Compound, Space group, System, Theory, Remark, Result, experiment
Co4AsP3S4, Cm, -, evGW0@r²SCAN, doubtful, computed E_g^dir 1.322 eV, -
α-HgS, -, +3% shear strain between [1-100] and [11-20], HSE06+D3, -, computed E_g^dir 2.603 eV; hole effective mass m_h* harmonically averaged over directions 1.026 m_0; total energy per atom referenced to zero strain 0.730 meV atom⁻¹; shear stress component 0.300 GPa, unstrained HgS (P3121): band gap 2.1 eV (red form)
C30H36Br2N2O4, P-1, at 1 GPa, HISS, -, computed E_g^dir 2.857 eV, -
BiCuLi2S4, Pc, -, rSCAN, -, computed E_g^dir 0.232 eV, -
C11H13ClN2O, P-1, +0.5% uniaxial strain along [100], rVV10, -, computed E_g^dir 3.017 eV, -
In2MgN4Si, I-42m, +0.8% biaxial strain in the (001) plane, HSE12, -, computed E_g^dir 3.040 eV, -
BeAl2SiN4, I-42m, -, MS1, -, computed E_g^dir 3.992 eV, -
C12H12N2S2, P-1, at 3 GPa, HISS+SOC, -, computed E_g^dir 3.782 eV, -
BiI6InK2, R3, -, DFT-HSE06, -, computed E_g^dir 1.859 eV; hole effective mass m_h* harmonically averaged over directions 0.251 m_0, -
AlAsAu2Se4, I-4, -, DFT-r2SCAN, -, computed E_g^dir 1.000 eV, -
C6H6N4O2, P-1, -3% biaxial strain in the (001) plane, rVV10, -, computed E_g^dir 2.369 eV, -
AlAs, Pa-3, on the lattice of GaAs, PBE0, -, computed E_g^dir 1.713 eV, "unstrained AlAs (zincblende, F-43m): smallest direct gap 3.03 eV (300 K, excitonic gap, high impurity content, photoluminescence)"
MgGa2Te4, I422, at 2 GPa, HSE12s, -, computed E_g^dir 0.186 eV, -
PbInAsSe, R3m, -, DFT (LDA), -, computed E_g^dir 0.518 eV, -
wurtzite InN, -, +3% shear strain between [11-20] and [1-100], PBE0, -, computed E_g^dir 1.308 eV; total energy per atom referenced to zero strain 2.700 meV atom⁻¹; shear stress component 1.883 GPa, "unstrained InN (wurtzite, P63mc): band gap 0.7 eV (298 K, approximate)"
Ag2MgSe4Sn, I-42m, -, DFT-HSE06, -, computed E_g^dir 1.083 eV, -